DFT results

formula, theory, result
a (11-22) grain boundary in Ru with its roomy atom taken out, PET-MAD (a learned potential), segregation energy per defect 0.204 eV; boundary energy 2.20 J/m²; excess volume 0.564 Å
2-fold supercell of the Σ11(332) copper grain boundary with carbon segregated to interstices 1 and 2, PET-MAD (a learned potential), segregation energy per defect -0.53 eV; boundary energy 0.485 J/m²; excess volume 0.346 Å
Mo Σ9(221) grain boundary with a vacancy at the loose site, "r²SCAN (VASP, on a learned potential's structure, coarse mesh)", segregation energy per defect -0.508 eV; boundary energy 3.74 J/m²
Σ5(310) Rh GB with Si_Rh at the compressed site, PET-MAD (a learned potential), segregation energy per defect -0.138 eV; boundary energy 1.25 J/m²; excess volume 0.858 Å
W Σ11(332) GB with B and O co-segregated to interstitial sites 2 and 3 respectively, PET-MAD (a learned potential), segregation energy per defect -2.68 eV; boundary energy -1.30 J/m²; excess volume 0.639 Å
(101̄2) Ru GB with C solute in interstitial void 2, PET-MAD (a learned potential), segregation energy per defect -0.798 eV; boundary energy -0.00569 J/m²; excess volume 0.332 Å
a (21-30) grain boundary in Ru with O in hole 1, PET-MAD (a learned potential), segregation energy per defect -1.69 eV; boundary energy 0.62 J/m²; excess volume 0.366 Å
Σ5(210) Co GB co-doped with N (interstitial position 1) and B (compact substitutional position) in a cell 2 times the base size, PET-OMATPES (a learned potential), segregation energy per defect -1.02 eV; boundary energy 0.326 J/m²; excess volume 0.513 Å
a Σ3(111) grain boundary in Mo with P in hole 1 and Cl for its roomy atom, PET-MAD (a learned potential), segregation energy per defect -1.83 eV; boundary energy -1.59 J/m²; excess volume 3.91 Å
a Σ19(116) grain boundary in Cu with S in hole 1 and S for its roomy atom and its tight atom taken out, PET-MAD (a learned potential), segregation energy per defect -0.482 eV; excess volume 1.01 Å
"a Σ11(113) grain boundary in Cu with O in hole 1 and O in hole 2, in a 4-fold cell", PET-MAD (a learned potential), segregation energy per defect -0.49 eV; boundary energy -0.0274 J/m²; excess volume 0.439 Å
a Σ9(114) grain boundary in Mo with O in hole 1 and C in hole 3, "PET-MAD (a learned potential, grain ang: 18, relaxed ang: 13)", segregation energy per defect -1.86 eV; boundary energy -0.974 J/m²; excess volume 0.698 Å
Σ11(113) coincidence-site-lattice boundary in iridium hosting nitrogen in interstitial cavity 1 (cell size ×2), DFT-r2SCAN, segregation energy per defect 0.476 eV; boundary energy 0.906 J/m²; excess volume 0.341 Å; specific resistance 0.3516 fΩ m²
Σ3(111) grain boundary in Mo with O at interstitial site 1, "PET-MAD (a learned potential, grain ang: 20, relaxed ang: 14)", segregation energy per defect -2.36 eV; boundary energy -0.404 J/m²; excess volume 0.376 Å
Mo Σ3(111) GB with B (site 1) and C (site 3) interstitials, PET-MAD (a learned potential), segregation energy per defect -1.48 eV; boundary energy -0.953 J/m²; excess volume 0.790 Å
Σ11(332) W grain boundary with C segregated to interstitial site 1, PET-MAD (a learned potential), segregation energy per defect -2.68 eV; boundary energy 0.528 J/m²; excess volume 0.402 Å